Relaxed structures from a DFT study of the reaction Si2H6* → SiH3SiH2* + H* on Ru(0001) precovered with 11.8 F per nm²

They can include metastable forms and reference structures, such as a clean host or a free molecule. Learned potentials proposed many of the starting structures, and made any amorphous part.

A slab (F12Ru64), relaxed in rev-vdW-DF2 with the first 32 atoms held:
76
Lattice="10.8425 0 0 -5.4212 9.3898 0 0 0 25" pbc="T T F"
Ru 0 1.565 6
Ru 2.711 1.565 6
Ru 5.421 1.565 6
Ru 8.132 1.565 6
Ru -1.355 3.912 6
Ru 1.355 3.912 6
Ru 4.066 3.912 6
Ru 6.777 3.912 6
Ru -2.711 6.26 6
Ru 0 6.26 6
Ru 2.711 6.26 6
Ru 5.421 6.26 6
Ru -4.066 8.607 6
Ru -1.355 8.607 6
Ru 1.355 8.607 6
Ru 4.066 8.607 6
Ru 1.355 0.783 8.138
Ru 4.066 0.783 8.138
Ru 6.777 0.783 8.138
Ru 9.487 0.783 8.138
Ru 0 3.13 8.138
Ru 2.711 3.13 8.138
Ru 5.421 3.13 8.138
Ru 8.132 3.13 8.138
Ru -1.355 5.477 8.138
Ru 1.355 5.477 8.138
Ru 4.066 5.477 8.138
Ru 6.777 5.477 8.138
Ru -2.711 7.825 8.138
Ru 0 7.825 8.138
Ru 2.711 7.825 8.138
Ru 5.421 7.825 8.138
Ru 0.007 1.569 10.27
Ru 2.707 1.567 10.27
Ru 5.427 1.568 10.268
Ru 8.128 1.568 10.271
Ru -1.35 3.909 10.299
Ru 1.356 3.906 10.269
Ru 4.072 3.909 10.303
Ru 6.777 3.906 10.269
Ru -2.704 6.263 10.269
Ru -0.004 6.262 10.27
Ru 2.717 6.263 10.268
Ru 5.417 6.263 10.271
Ru -4.06 8.604 10.297
Ru -1.355 8.601 10.269
Ru 1.361 8.604 10.302
Ru 4.066 8.6 10.27
Ru 1.351 0.797 12.319
Ru 4.066 0.782 12.319
Ru 6.768 0.808 12.322
Ru 9.489 0.782 12.318
Ru 2.681 3.122 12.322
Ru 8.113 3.126 12.322
Ru -1.361 5.495 12.318
Ru 1.354 5.478 12.319
Ru 4.057 5.508 12.323
Ru 6.778 5.478 12.318
Ru -0.026 7.818 12.321
Ru 5.407 7.823 12.32
Ru 0.067 3.094 12.357
Ru 5.499 3.083 12.359
Ru -2.647 7.79 12.356
Ru 2.784 7.78 12.358
F 4.137 3.879 13.832
F 1.428 8.58 13.84
F 1.352 2.358 13.946
F -1.298 3.865 13.854
F 4.05 7.04 13.95
F -1.363 7.052 13.945
F -4.008 8.569 13.86
F 6.763 2.351 13.952
F 4.07 0.784 14.223
F 9.488 0.78 14.222
F 1.358 5.481 14.224
F 6.777 5.473 14.223
